Simulation summary

formula  space group  system  functional  remark  ¹⁴N A-tensor eigenvalue of smallest magnitude [MHz]  nitrogen-14 hyperfine interaction tensor eigenvalue with the middle absolute value [MHz]  principal ¹⁴N hyperfine coupling constant of largest magnitude [MHz]  core-polarization contribution to the ¹⁴N isotropic hyperfine coupling constant [MHz]
wurtzite GaN  P63mc  Ga-site vacancy paired with a substitutional Sn impurity at the Ga site, charge +1, spin 3/2, about Cs symmetry, nucleus: N with 3 Ga at 1.93 to 1.94 Å, with the most spin, mean of 2 alike  HSE06  the ground state is unsure  -1.01  -1.07  37.9  -13.3